## AlN [P6<sub>3</sub>mc], interstitial H at the core of the pure screw threading dislocation with b = [0001], Burgers vector [0001], line along [0001], lowest core structure found, one defect per 10.0 Å of line
DFT-r2SCAN results
nearest-neighbour distance of H in the bulk, charge state +1: 1.01 Å
Löwdin atomic charge on H in the bulk (q = +1): 0.25 e